DFT results

According to DFT-PBEsol, W3Ir (space group #223) has a bulk elastic modulus of 340 GPa. According to DFT-r2SCAN, Ga3PAsSb (space group Cm) has a bulk elastic modulus of 70 GPa. According to MACE-MPA-0 (machine-learned potential), Ti3Ir2NiSi3 (space group #189) has a bulk elastic modulus of 175 GPa. According to PET-OMAD-S (machine-learned potential), Sc2AgSi2 (space group #127) has a bulk elastic modulus of 97 GPa.